formula	method	remark	enthalpy of bond dissociation at 298 K [kJ mol⁻¹]	ΔGr at 298 K and 1 bar [kJ mol⁻¹]	ΔGr at 500 K and 1 bar [kJ mol⁻¹]	ΔGr at 700 K and 1 bar [kJ mol⁻¹]
gas-phase reaction Hf(SiH3)Cl3 → HfCl3 + SiH3	ωB97M-V//PBE0-D3(BJ)	not checked against measurements	256.6	211	178	147